Compound; Space group; System; Method; Remark; Result
reaction Co(EtCp)* + O* → Co* + cyclo[C(CH2CH3)(O)CHCHCHCH]* on Co(0001); -; -; rev-vdW-DF2; "this method missed its lab check; a lower path, on which other bonds change too, may exist"; E_act vs. separately adsorbed reactants 2.00 eV
hydrogen interstitial (H_i) in low-density amorphous InGaZnO4, density 5.53 g/cc; -; 168-atom model no. 5; HSE06; "a learned potential made the glass; not checked against measurements; the RPA puts such levels lower in energy"; "(+1/-1) transition level below the conduction band minimum (most stable site for each charge state, hydride only for charge -1) -0.67 eV; depth of the thermodynamic transition level ε(+1/-1) below the CBM, using the most stable site for each charge -0.40 eV"
organosilicate glass (SiCOH) with two methyl groups to three Si (modelled as Si27C18O45H54); -; reaction Si-O + HBr → Si-Br + H-O of one molecule with one Si-O bond, at one 1.61 Å bond picked as typical, with the attacked Si bonded to 4 O, and the leaving O to 2 Si at an angle of 145° to the bond; rev-vdW-DF2 on r2SCAN+rVV10 geometries; "barely checked against measurements; the glass is a bond-switching model; probably about 0.2 eV too low, to judge by coupled cluster on molecules"; "transition-state energy relative to the gas-phase molecule and pristine glass 1.18 eV; ΔE‡ relative to the molecule's lowest minimum beside the bond 1.57 eV"
amorphous In-Ga-Zn-O (In:Ga:Zn = 1:2:1); -; "O atom (bonded to 1 In, 1 Ga and 2 Zn; 2.81 Å from the defect) at an O vacancy holding one H (charge +1; as H on metal; the missing O was bonded to 1 In, 1 Ga and 1 Zn; nearest metals Ga at 1.7 Å, Zn at 1.9 Å, In at 2.9 Å, Zn at 3.5 Å and Ga at 3.5 Å)"; HSE06 on r2SCAN geometries; "such values missed their lab check; a learned potential made the glass; includes a lasting rearrangement of the glass"; C_Q (e²qQ/h) of ¹⁷O 2.81 MHz
gas-phase reaction Te(OSiMe3)2 → Te(OSiMe3) + OSiMe3; -; -; CCSD(T)//PBE0-D3(BJ); not checked against measurements; BDE at 298 K 301.4 kJ/mol
cubic Cu; Fm-3m; compression ∥ [111], all other σ_ij = 0; PBEsol; "not checked against measurements; in r2SCAN an instability sets in before the peak"; "ideal strength in compression (first peak of true stress vs. strain) 31.0 GPa; engineering compressive strain at the ideal compressive strength 16 %"
hcp-Ru STGB (20-21)[1-210] with Al solute; -; 1 solute atom per 0.72 nm²; r2SCAN; "only its sign was checked against measurements; the host has moments that may be an artifact"; "solute-induced change in the work of separation per solute atom in the Rice-Wang model, lowest-energy site on either fracture surface (negative = embrittling) -0.60 eV; change in ideal work of separation per area, solute in its most stable free-surface site on either side -0.13 J/m2"
SiCl adspecies on the Si termination of NbSi2(10-12); -; -; r2SCAN+rVV10//rev-vdW-DF2; the same calculation in rev-vdW-DF2 missed its lab check; reaction energy to form it from the gases SiH4, HCl and H2 -1.68 eV
*CH3C(CH2)N → *CH3CCH2 + *N on theta-CuAl2(001) (Al-terminated); -; -; optB88-vdW//rev-vdW-DF2; the same calculation in rev-vdW-DF2 missed its lab check; E_a from the adsorbed reactant 0.97 eV
aqueous half-reaction [Pt(OH)2(H2O)4]²⁺ + 2 H⁺ + 2 e⁻ ⇌ [Pt(H2O)4]²⁺ + 2 H2O; -; -; ωB97M-V/SMD//B3LYP-D4 with 12 explicit outer waters; the method's mean absolute error on like measurements is 0.19 V; standard electrode potential vs SHE 1.05 V
α-Ga2O3; R-3c; Mo on Ga's site, charge +3, no free-carrier scattering, averaged over directions; HSE06 (partly with r2SCAN force constants) + T-matrix and Boltzmann transport; "the same calculation in r2SCAN missed its lab check on dopants that give free carriers; the defect's scattering is probably a little low; the change in the bonds probably reaches beyond the atoms calculated"; "n_defect for a 10% reduction in κ_L at room temperature 5.2e+19 per cm³; n_defect for a 50% reduction in κ_L at room temperature 8.9e+20 per cm³"
dissociative electron attachment to gas-phase GeF2(NH2)2 yielding F⁻ and GeF(NH2)2; -; -; B2GP-PLYP-D3(BJ)//ωB97X-D3(BJ); not checked against measurements; thermodynamic threshold energy at 0 K 2.22 eV
a stack of WSe2, MoSe2 and WSe2 (bottom to top) in AbA BaB AbA stacking; -; sites lettered from the bottom, anions in capitals, strained to a common lattice; LDA; not checked against measurements; "valence band edge E_v relative to the vacuum above the top surface -5.170 eV; CB edge position vs. top vacuum level -4.180 eV"
adsorbate-free Si(001)-(2×1); -; "reaction Si2H6(g) → Si2H5* + H* (dissociative adsorption; Si2H5 goes to the Ge atom and H to the Si atom) at the two atoms of one dimer (bare Si and bare Ge), 2.36 nm² surface cell"; HSE06-D3(BJ)//r2SCAN+rVV10; r2SCAN+rVV10 missed its lab check on barriers; "energy barrier measured from the adsorbed state 0.40 eV; transition state energy with respect to the isolated reactants -0.48 eV; backward reaction barrier 1.90 eV; maximum uphill energy along the reaction pathway, from any state to any later one 0.40 eV"
amorphous SiO2 after drying, with 1.4 free OH/nm² and exposed, strained Si centers; -; "C atom (in CH3; bonded to 3 H, and to Si of the surface) of reacted HfCp2Me2 (split into C11H13Hf (on O) and CH3 (on Si)), surface coverage 0.69 nm⁻²"; HSE06 ΔSCF on r2SCAN+rVV10 geometries; "its lab check passed, but had no case like this; one small patch, and a learned potential made the glass; the surface is metastable, as it has a lower form; other products may be lower"; BE(C 1s) relative to E_vac of the surface prior to adsorption (single-line experimental calibration) 290.04 eV
gaseous AgCl; -; name: silver monochloride; B2GP-PLYP-D3(BJ)//ωB97X-D3(BJ); -; VIE 9.96 eV
thermal (plasma-free) ALD of Ir on Ir(111), IrH(PF3)4 + (CH3)2NNH2 chemistry; -; doses: 10 Pa for 2 s then 100 Pa for 10 s, with 5 s purges; a mean-field microkinetic model on r2SCAN+rVV10//rev-vdW-DF2 (worse than guessing on published processes); "this model missed its lab check; no growth of Ir, with solid C favoured; that may be false, as this functional puts deposition too far uphill"; net Ir gain per ALD cycle at a substrate temperature of 100 °C 0.00 atoms/nm²
aqueous [Cr(C2H3N3)(H2O)5]³⁺; -; "octahedral, quartet, ligand bound by 1 ring N, protonated at ring N; ligand, in any protonation state: 1,2,4-triazole"; B3LYP-D4/C-PCM with no outer waters; -; harmonic wavenumber of the highest-frequency mode 3788 cm⁻¹
clean Ge(001)-(2×1) surface, ε_xx = ε_yy = −3.0%; -; "reaction SiH2Cl2(g) → SiH2Cl* + Cl* (dissociative adsorption; the two halves go to facing atoms of two dimer rows) at whichever two nearby dimer atoms give the lowest path (bare Ge and bare Ge), 2.41 nm² surface cell"; RPBE//r2SCAN+rVV10; not checked against measurements; "binding energy before reaction (negative if bound) 0.38 eV; reaction energy relative to the separated reactants -0.24 eV"
hydroxylated m-ZrO2(-111) surface (4.5 bridging OH/nm²); -; "reaction O-H* + MoCl5 → O-MoCl4* + HCl at a full inhibitor layer of butylphosphonic acid (bound by BuPO3H2 + OH* → PC4H10O3* + H2O; 4.5 per nm²), less one molecule per cell,, 1.33 nm² supercell"; optB88-vdW//r2SCAN+rVV10; "not checked against measurements; an unconfirmed saddle; the reference layer relaxed to a lower form"; "TS energy relative to separated reactants 0.76 eV; reaction barrier from the adsorbed state 1.67 eV; ΔE_TS = E_TS(with inhibitor) − E_TS(without inhibitor), best site on each surface 2.64 eV"
NH2NH* → NH2* + NH* on W(110); -; -; rev-vdW-DF2; not checked against measurements; reaction energy for separately adsorbed reactants and products -2.41 eV
HCl + Si(OH)3(NH2) reaction yielding NH3 + SiCl(OH)3 in water; -; undissociated solutes at 1 mol L⁻¹ in pure water, no explicit solvent molecules; r2SCAN-D4/SMD//B3LYP-D4; checked against only a few measurements; Gibbs free energy of reaction at 25 °C -37.9 kJ/mol
C; Fd-3m; Pd on C's site; r2SCAN with HSE06 band edges; -; maximum stable charge state, q_max 2 e
bare NiAl (110) substrate; -; "F atom (in CF2; bonded to C; one of 2 alike) of reacted CF3 (split into CF2 (on Ni) and F (on Al)), surface coverage 1.08 nm⁻²"; r2SCAN on r2SCAN+rVV10 geometries; other products may be lower; "ground-state QTAIM charge of F -0.68 e; q_Bader(F) with the core hole (hole charge included) 0.01 e; adsorbate Bader electron gain in the core-hole state (overstates charge transfer) 0.79"